| Compound | System | Method | Remark | 0 K thermochemical threshold energy [eV] |
|---|---|---|---|---|
| gas-phase ion-pair formation e⁻ + TaCl4(acac) → TaCl4⁺ + acac⁻ + e⁻ | acac: acetylacetonato | r2SCAN-D4//ωB97X-D3(BJ) | not checked against measurements | 8.71 |
| gas-phase dissociative electron attachment e⁻ + AlCl3(SMe2) → AlCl2(SMe2) + Cl⁻ | - | ωB97M-V//ωB97X-D3(BJ) | not checked against measurements | 1.77 |
| gas-phase dissociative electron attachment e⁻ + ZnCl(OtBu) → ZnCl + OtBu⁻ | - | ωB97M-V//ωB97X-D3(BJ) | not checked against measurements | 1.84 |
| gas-phase DEA reaction ZrClBr₂ + e⁻ → ZrClBr⁻ + Br | - | B2GP-PLYP-D3(BJ)//ωB97X-D3(BJ) | not checked against measurements; a ground state's spin is unsure | 3.15 |